orthorhombic HfPtGe in Pnma, neutral H interstitial, 24-atom cell, from the pure elements | rev-vdW-DF2 (remark: doubtful: it includes the strain energy of another functional's geometry) | defect formation enthalpy ΔHf: 0.55 eV
rhombohedral NaBiHf₂O₆ in R3, neutral H interstitial, 40-atom cell, from the pure elements | hybrid DFT (HSE06) | defect formation enthalpy ΔHf: 1.62 eV
hexagonal ordered Ta₀.₅Nb₀.₅Mo₂P₃ in P-6m2, neutral Mo-on-Ta antisite, 48-atom cell, from the pure elements | r2SCAN+SOC (remark: doubtful: it includes the strain energy of another functional's geometry) | defect formation enthalpy ΔHf: 0.48 eV
tetragonal Hf₄Ru₅Zn in P4/mmm, neutral Ru-on-Zn antisite, 40-atom cell, from the pure elements | optPBE-vdW (remark: doubtful: it includes the strain energy of another functional's geometry) | defect formation enthalpy ΔHf: 1.31 eV
tetragonal La₂Zn₇Ga in P-4m2, neutral missing Zn atom (site 4 of 5), 30-atom cell, from the pure elements | optPBE-vdW (remark: doubtful: it includes the strain energy of another functional's geometry) | defect formation enthalpy ΔHf: 1.06 eV
monoclinic Co₂AgCu₂Al₅ in Cm, neutral missing Al atom (6-fold site), 30-atom cell, from the pure elements | r2SCAN+SOC (remark: doubtful: it includes the strain energy of another functional's geometry) | defect formation enthalpy ΔHf: 2.56 eV
NaZnSb in P4/nmm, neutral Na vacancy, under -1.5% of biaxial strain in the (001) plane, 24-atom cell, from the pure elements | DFT (LDA) (remark: doubtful: it includes the strain energy of another functional's geometry) | defect formation enthalpy ΔHf: 1.19 eV
tetragonal BaPtGa₃ in I4mm, neutral missing Pt atom, 25-atom cell, from the pure elements | hybrid DFT (HSE06) (remark: doubtful: it includes the strain energy of another functional's geometry) | defect formation enthalpy ΔHf: 2.45 eV